crystal, symmetry, theory, refractive index in the long-wavelength limit, ε∞, 589 nm refractive index, long-wavelength refractive-index anisotropy, birefringence Δn at 589 nm, Vd
Rb2Ba3US6, C2/m, r²SCAN+rVV10 shifted to the HSE06 gap, 2.02, 4.08, 2.08, 0.044, 0.058, 21